Calculated properties

Q: What does DFT (r2SCAN) give for a Ga atom (neighbours O at 1.82, 1.83 and 1.87 Å; H at 1.64 Å; nearest metal Ga at 3.11 Å; 1.64 Å from the defect) at an O vacancy holding two H (charge 0; as two H on metals; the missing O was bonded to 3 In and 1 Ga; nearest metals Ga at 1.9 Å, In at 2.3 Å, In at 2.4 Å, In at 2.8 Å and Zn at 3.3 Å) in underdense amorphous InGaZnO₄ of density 5.53 g/cm³ (remark: not checked against measurements; a learned potential made the glass; includes a lasting rearrangement of the glass; with the core hole its sign may differ)?
A: The ΔEB(Ga 1s, initial state) with respect to the pristine-film Ga average is 0.07 eV and the initial-state Ga 1s core-level binding energy shift relative to the same atom in the defect-free structure is 0.32 eV.

Q: What does DFT (r2SCAN) give for a Ga atom (bonded to 4 O; 3.37 Å from the defect) at an O vacancy with one H 3.0 Å away (charge -1; as H on metal; the missing O was bonded to 2 Ga and 1 Zn; the metals nearest to the vacant site are Zn at 1.8 Å, In at 2.0 Å, In at 2.5 Å, Ga at 3.3 Å and Ga at 3.5 Å) in amorphous In-Ga-Zn-O (In:Ga:Zn = 2:3:1) (remark: not checked against measurements; a learned potential made the glass; metals trap two of the electrons, and in HSE06 such forms are almost never as stable as charge +1; includes a lasting rearrangement of the glass; without the cell's charged background, about 0.2 eV higher per unit of positive charge; with the core hole its sign may differ)?
A: The ΔEB(Ga 1s, initial state) with respect to the pristine-film Ga average is 0.39 eV and the initial-state Ga 1s core-level binding energy shift relative to the same atom in the defect-free structure is 0.12 eV.

Q: What does DFT (r2SCAN) give for a Ga atom (bonded to 4 O; 3.80 Å from the defect) at an O vacancy holding one H (charge +1; as H on metal; the missing O was bonded to 2 Ga and 1 Zn; nearest metals Zn at 1.6 Å, Ga at 1.7 Å, Ga at 3.1 Å, Ga at 3.1 Å and Ga at 3.3 Å) in amorphous In-Ga-Zn-O (In:Ga:Zn = 1:4:1) (remark: not checked against measurements; a learned potential made the glass; without the cell's charged background, about 0.2 eV higher per unit of positive charge; with the core hole its sign may differ)?
A: The ΔEB(Ga 1s, initial state) with respect to the pristine-film Ga average is 0.36 eV and the initial-state Ga 1s core-level binding energy shift relative to the same atom in the defect-free structure is -0.10 eV.

Task: estimate the DFT (r2SCAN) result for a Ga atom (bonded to 4 O; 3.61 Å from the defect) at an O vacancy (charge 0; the missing O was bonded to 3 In; nearest metals In at 1.5 Å, In at 2.2 Å, In at 2.6 Å, In at 3.5 Å and Zn at 3.5 Å) in amorphous In-Ga-Zn-O (In:Ga:Zn = 5:1:6) (remark: not checked against measurements; a learned potential made the glass; includes a lasting rearrangement of the glass; with the core hole its sign may differ).
Answer: ΔEB(Ga 1s, initial state) with respect to the pristine-film Ga average 0.35 eV and initial-state Ga 1s core-level binding energy shift relative to the same atom in the defect-free structure 0.09 eV

Q: What does DFT (r2SCAN) give for a Ga atom (bonded to 4 O; 3.65 Å from the defect) at an O vacancy holding one H (charge -1; as H on metal; the missing O was bonded to 1 In and 2 Ga; nearest metals Ga at 1.6 Å, Ga at 2.0 Å, In at 2.2 Å, Ga at 3.3 Å and Ga at 3.3 Å) in a-InGaO (In:Ga = 1:5) (remark: not checked against measurements; a learned potential made the glass; metals trap two of the electrons, and in HSE06 such forms are almost never as stable as charge +1; without the cell's charged background, about 0.2 eV higher per unit of positive charge; with the core hole its sign may differ)?
A: The ΔEB(Ga 1s, initial state) with respect to the pristine-film Ga average is -0.03 eV and the initial-state Ga 1s core-level binding energy shift relative to the same atom in the defect-free structure is -0.01 eV.

Q: What does DFT (r2SCAN) give for a Ga atom (bonded to 4 O; 2.96 Å from the defect) at an O vacancy (charge 0; the missing O was bonded to 3 Ga; nearest metals Ga at 1.4 Å, Ga at 1.7 Å, Ga at 2.3 Å, Ga at 3.0 Å and Ga at 3.6 Å) in amorphous Ga2O3 (remark: not checked against measurements; a learned potential made the glass; with the core hole its sign may differ)?
A: The ΔEB(Ga 1s, initial state) with respect to the pristine-film Ga average is 0.25 eV and the initial-state Ga 1s core-level binding energy shift relative to the same atom in the defect-free structure is 0.01 eV.

Q: What does DFT (r2SCAN) give for a Ga atom (with a share of the trapped electrons; neighbours O at 1.88, 1.90 and 1.94 Å; H at 1.96 Å; nearest metal In at 2.74 Å; 1.61 Å from the defect) at an O vacancy holding one H (charge -1; as H on metal; the missing O was bonded to 2 In and 2 Ga; nearest metals Ga at 1.6 Å, In at 2.1 Å, Ga at 2.2 Å, In at 2.8 Å and Zn at 3.4 Å) in amorphous In-Ga-Zn-O (In:Ga:Zn = 3:2:1) (remark: not checked against measurements; a learned potential made the glass; it may ionize in a larger cell; metals trap two of the electrons, and in HSE06 such forms are almost never as stable as charge +1; without the cell's charged background, about 0.2 eV higher per unit of positive charge; with the core hole its sign may differ)?
A: The ΔEB(Ga 1s, initial state) with respect to the pristine-film Ga average is 0.18 eV and the initial-state Ga 1s core-level binding energy shift relative to the same atom in the defect-free structure is 0.09 eV.

Task: estimate the DFT (r2SCAN) result for a Ga atom (bonded to 5 O; 3.94 Å from the defect) at an O vacancy (charge 0; the missing O was bonded to 2 In, 1 Ga and 1 Zn; nearest metals Ga at 2.2 Å, Zn at 2.2 Å, In at 2.3 Å, In at 2.6 Å and In at 3.0 Å) in amorphous In-Ga-Zn oxide (In:Ga:Zn = 2:1:1) (remark: not checked against measurements; a learned potential made the glass; includes a lasting rearrangement of the glass; with the core hole its sign may differ).
Answer: ΔEB(Ga 1s, initial state) with respect to the pristine-film Ga average 0.31 eV and initial-state Ga 1s core-level binding energy shift relative to the same atom in the defect-free structure 0.44 eV

Q: What does DFT (r2SCAN) give for a Ga atom (bonded to 4 O; 1.86 Å from the defect) at an O vacancy (charge +2; the missing O was bonded to 3 Ga; nearest metals Ga at 1.9 Å, Ga at 2.1 Å, Ga at 2.4 Å, Ga at 3.3 Å and Ga at 3.3 Å) in amorphous In-Ga-Zn oxide (In:Ga:Zn = 1:3:2) (remark: not checked against measurements; a learned potential made the glass; includes a lasting rearrangement of the glass; without the cell's charged background, about 0.2 eV higher per unit of positive charge; with the core hole its sign may differ)?
A: The ΔEB(Ga 1s, initial state) with respect to the pristine-film Ga average is 0.61 eV and the initial-state Ga 1s core-level binding energy shift relative to the same atom in the defect-free structure is 0.34 eV.

Task: estimate the DFT (r2SCAN) result for a Ga atom (bonded to 4 O; 3.93 Å from the defect) at an O vacancy holding two H (charge 0; as two H on metals; the missing O was bonded to 2 In and 2 Ga; nearest metals Ga at 2.2 Å, Ga at 2.2 Å, In at 2.3 Å, In at 2.8 Å and In at 3.4 Å) in a-InGaO (In:Ga = 1:1) (remark: not checked against measurements; a learned potential made the glass; with the core hole its sign may differ).
Answer: ΔEB(Ga 1s, initial state) with respect to the pristine-film Ga average 0.22 eV and initial-state Ga 1s core-level binding energy shift relative to the same atom in the defect-free structure 0.13 eV

Q: What does DFT (r2SCAN) give for a Ga atom (bonded to 5 O; to 4 O without the defect; 2.36 Å from the defect) at interstitial H (charge -1; as a hydroxyl; nearest metals Ga at 2.4 Å, Ga at 2.5 Å, Ga at 2.5 Å, Ga at 2.6 Å and Zn at 2.6 Å) in a-GaZnO (Ga:Zn = 5:1) (remark: not checked against measurements; a learned potential made the glass; metals trap two of the electrons; includes a lasting rearrangement of the glass; without the cell's charged background, about 0.2 eV higher per unit of positive charge; with the core hole its sign may differ)?
A: The ΔEB(Ga 1s, initial state) with respect to the pristine-film Ga average is 0.28 eV and the initial-state Ga 1s core-level binding energy shift relative to the same atom in the defect-free structure is 0.41 eV.

Task: estimate the DFT (r2SCAN) result for a Ga atom (bonded to 4 O; 3.52 Å from the defect) at an O vacancy (charge 0; the missing O was bonded to 1 Ga and 3 Zn; nearest metals Zn at 1.7 Å, Zn at 1.8 Å, Zn at 1.9 Å, Ga at 3.0 Å and Zn at 3.2 Å) in a-GaZnO (Ga:Zn = 1:2) (remark: not checked against measurements; a learned potential made the glass; includes a lasting rearrangement of the glass; with the core hole its sign may differ).
Answer: ΔEB(Ga 1s, initial state) with respect to the pristine-film Ga average -0.01 eV and initial-state Ga 1s core-level binding energy shift relative to the same atom in the defect-free structure -0.08 eV

Q: What does DFT (r2SCAN) give for a Ga atom (bonded to 4 O; to 5 O without the defect; 3.52 Å from the defect) at interstitial H (charge -1; as a hydroxyl; nearest metals In at 2.7 Å, In at 2.9 Å, Ga at 3.1 Å, Ga at 3.2 Å and In at 3.2 Å) in amorphous In-Ga-Zn oxide (In:Ga:Zn = 1:2:1) (remark: not checked against measurements; a learned potential made the glass; metals trap two of the electrons, and in HSE06 such forms are almost never as stable as charge +1; includes a lasting rearrangement of the glass; without the cell's charged background, about 0.2 eV higher per unit of positive charge; with the core hole its sign may differ)?
A: The ΔEB(Ga 1s, initial state) with respect to the pristine-film Ga average is -0.47 eV and the initial-state Ga 1s core-level binding energy shift relative to the same atom in the defect-free structure is -0.22 eV.

Task: estimate the DFT (r2SCAN) result for a Ga atom (bonded to 4 O; 2.52 Å from the defect) at an O vacancy holding two H (charge +2; as one H on metal and a hydroxyl; the missing O was bonded to 2 Ga and 1 Zn; nearest metals Ga at 1.9 Å, Ga at 1.9 Å, Ga at 3.5 Å, Zn at 3.8 Å and Ga at 3.8 Å) in amorphous Ga-Zn oxide (Ga:Zn = 1:1) (remark: not checked against measurements; a learned potential made the glass; includes a lasting rearrangement of the glass; without the cell's charged background, about 0.2 eV higher per unit of positive charge; with the core hole its sign may differ).
Answer: ΔEB(Ga 1s, initial state) with respect to the pristine-film Ga average 0.75 eV and initial-state Ga 1s core-level binding energy shift relative to the same atom in the defect-free structure 0.23 eV

Task: estimate the DFT (r2SCAN) result for a Ga atom (bonded to 4 O; 3.29 Å from the defect) at an O vacancy holding two H (charge +2; as one H on metal and a hydroxyl; the missing O was bonded to 2 Ga and 2 Zn; nearest metals Ga at 1.9 Å, Zn at 1.9 Å, Ga at 2.4 Å, Zn at 2.5 Å and Zn at 3.3 Å) in amorphous Ga-Zn oxide (Ga:Zn = 2:1) (remark: not checked against measurements; a learned potential made the glass; without the cell's charged background, about 0.2 eV higher per unit of positive charge; with the core hole its sign may differ).
Answer: ΔEB(Ga 1s, initial state) with respect to the pristine-film Ga average 0.04 eV and initial-state Ga 1s core-level binding energy shift relative to the same atom in the defect-free structure -0.19 eV

Task: estimate the DFT (r2SCAN) result for a Ga atom (with a share of the trapped electrons; neighbours O at 1.89, 1.91 and 1.92 Å; nearest metal Zn at 2.68 Å; 1.46 Å from the defect) at an O vacancy (charge 0; the missing O was bonded to 1 Ga and 2 Zn; nearest metals Ga at 1.5 Å, Zn at 1.5 Å, Zn at 1.8 Å, Ga at 3.1 Å and Zn at 3.2 Å) in a-GaZnO (Ga:Zn = 1:5) (remark: not checked against measurements; a learned potential made the glass; with the core hole its sign may differ).
Answer: ΔEB(Ga 1s, initial state) with respect to the pristine-film Ga average 0.34 eV and initial-state Ga 1s core-level binding energy shift relative to the same atom in the defect-free structure 0.46 eV

Task: estimate the DFT (r2SCAN) result for a Ga atom (bonded to 4 O; 3.28 Å from the defect) at an O vacancy holding one H (charge +1; as H on metal; the missing O was bonded to 2 Ga and 2 Zn; nearest metals Zn at 1.8 Å, Ga at 1.9 Å, Ga at 2.4 Å, Zn at 2.4 Å and Ga at 3.5 Å) in amorphous In-Ga-Zn oxide (In:Ga:Zn = 1:3:6) (remark: not checked against measurements; a learned potential made the glass; without the cell's charged background, about 0.2 eV higher per unit of positive charge; with the core hole its sign may differ).
Answer: ΔEB(Ga 1s, initial state) with respect to the pristine-film Ga average 0.03 eV and initial-state Ga 1s core-level binding energy shift relative to the same atom in the defect-free structure 0.00 eV

Q: What does DFT (r2SCAN) give for a Ga atom (neighbours O at 1.91, 1.93, 1.94, 2.03, 2.09 and 2.20 Å; nearest metal Ga at 2.78 Å; 3.76 Å from the defect) at an O vacancy (charge +2; the missing O was bonded to 3 Ga; nearest metals Ga at 1.9 Å, Ga at 2.2 Å, Ga at 2.6 Å, In at 2.8 Å and Ga at 3.1 Å) in amorphous In-Ga oxide (In:Ga = 1:2) (remark: not checked against measurements; a learned potential made the glass; includes a lasting rearrangement of the glass; without the cell's charged background, about 0.2 eV higher per unit of positive charge; with the core hole its sign may differ)?
A: The ΔEB(Ga 1s, initial state) with respect to the pristine-film Ga average is -0.11 eV and the initial-state Ga 1s core-level binding energy shift relative to the same atom in the defect-free structure is -0.39 eV.

Q: What does DFT (r2SCAN) give for a Ga atom (neighbours O at 1.85, 1.90 and 1.98 Å; H at 1.57 Å; nearest metal Ga at 3.10 Å; 1.57 Å from the defect) at interstitial H (charge -1; as H on metal; nearest metals Ga at 1.6 Å, In at 2.5 Å, In at 2.8 Å, In at 3.0 Å and Ga at 3.2 Å) in a-InGaO (In:Ga = 2:1) (remark: not checked against measurements; a learned potential made the glass; usually not the lowest form at this charge; without the cell's charged background, about 0.2 eV higher per unit of positive charge; with the core hole its sign may differ)?
A: The ΔEB(Ga 1s, initial state) with respect to the pristine-film Ga average is -0.18 eV and the initial-state Ga 1s core-level binding energy shift relative to the same atom in the defect-free structure is -0.60 eV.

Task: estimate the DFT (r2SCAN) result for a Ga atom (bonded to 4 O; 3.89 Å from the defect) at an O vacancy (charge +2; the missing O was bonded to 2 In and 1 Ga; nearest metals Ga at 2.1 Å, In at 2.2 Å, In at 2.3 Å, In at 3.1 Å and Zn at 3.4 Å) in amorphous In-Ga-Zn-O (In:Ga:Zn = 3:1:1) (remark: not checked against measurements; a learned potential made the glass; without the cell's charged background, about 0.2 eV higher per unit of positive charge; with the core hole its sign may differ).
Answer: ΔEB(Ga 1s, initial state) with respect to the pristine-film Ga average 0.08 eV and initial-state Ga 1s core-level binding energy shift relative to the same atom in the defect-free structure 0.12 eV

Task: estimate the DFT (r2SCAN) result for a Ga atom (bonded to 4 O; 3.13 Å from the defect) at an O vacancy with one H 3.8 Å away (charge -1; as H on metal; the missing O was bonded to 1 In, 1 Ga and 2 Zn; the metals nearest to the vacant site are Zn at 1.6 Å, In at 1.6 Å, Zn at 2.1 Å, Zn at 2.4 Å and Ga at 2.9 Å) in amorphous In-Ga-Zn-O (In:Ga:Zn = 1:1:4) (remark: not checked against measurements; a learned potential made the glass; it may ionize in a larger cell; metals trap two of the electrons, and in HSE06 such forms are almost never as stable as charge +1; without the cell's charged background, about 0.2 eV higher per unit of positive charge; with the core hole its sign may differ).
Answer: ΔEB(Ga 1s, initial state) with respect to the pristine-film Ga average 0.44 eV and initial-state Ga 1s core-level binding energy shift relative to the same atom in the defect-free structure -0.03 eV